Calculated properties

According to a mean-field microkinetic model on optB88-vdW//rev-vdW-DF2 (worse than guessing on published processes), thermal ALD of RhSi on Si-terminated MnP-type RhSi(011) (axes b < a < c) from Rh(C2H4)2Cp, then SiH4, then H2 (doses: 10 Pa for 2 s then 100 Pa for 10 s then 100 Pa for 10 s, with 5 s purges) (remark: this model missed its lab check; the model has no sink for the precursor's carbon, so any that stays limits growth; self-limited growth) has a net Rh growth per cycle (400 °C) of 5.2 atoms/nm² and a net Si growth per cycle (400 °C) of 7.0 atoms/nm². According to a mean-field microkinetic model on optB88-vdW//rev-vdW-DF2 (worse than guessing on published processes), Rh thermal ALD process [RhCl(CO)2]2/O2/CH3OH on Rh(111) (doses: 10 Pa for 2 s then 100 Pa for 10 s then 100 Pa for 10 s, with 5 s purges) (remark: this model missed its lab check; the model has no sink for the precursor's carbon, so any that stays limits growth; unlimited, CVD-like growth from an endless supply of gas) has a net Rh growth per cycle (400 °C) of 200 atoms/nm².